{"formula": "amorphous InGaZnO4 (cooled at 3 K/ps)", "case": "O atom (bonded to 1 In and 2 Ga; to 2 In and 2 Ga without the defect; 3.03 Å from the defect) at an O vacancy holding one H (charge +1; as H on metal; the missing O was bonded to 1 In, 1 Ga and 2 Zn; nearest metals Zn at 1.7 Å, Zn at 1.8 Å, Ga at 2.1 Å, In at 3.0 Å and Zn at 3.2 Å)", "xc": "r2SCAN meta-GGA", "remark": "not checked against measurements; a learned potential made the glass; includes a lasting rearrangement of the glass; without the cell's charged background, about 0.2 eV higher per unit of positive charge; with the core hole its sign may differ", "initial-state O 1s binding energy relative to the average for oxygen in the defect-free film [eV]": 0.10, "O 1s binding energy shift in the initial-state approximation, relative to the same atom without the defect [eV]": -0.21}